Compound; Symmetry; Method; V/N [A^3/atom]
Zr2CSe MAX phase; P63/mmc; r2SCAN; 16.5
TaRe2; P-3m1; r2SCAN; 15.7